First-principles data

| Formula | Space group | System | Functional | Result |
|---|---|---|---|---|
| delta-K3AlF6 | - | - | HSE06 | calculated smallest direct gap 8.555 eV |
| PdAuSn2 | P-3m1 | at 2 GPa | r²SCAN | lattice constant a 4.159 Å; lattice constant c 5.600 Å; density 10.70 g/cm³; mean distance to the nearest neighbour 2.754 Å; mean distance from the Sn site to its 6 nearest neighbours 2.780 Å |
| Rb2PbHfSe4 | P-1 | chemically ordered, P2/m | r²SCAN | lattice constant a 4.129 Å; lattice constant b 7.510 Å; lattice constant c 8.183 Å; density 5.942 g/cm³; mean distance to the nearest neighbour 2.926 Å |
| Pd3Al | I4/mmm | - | MVS | density of states within about 0.2 eV of the Fermi level 0.391 states/eV per atom; mean Fermi velocity 6.383 10⁵ m/s |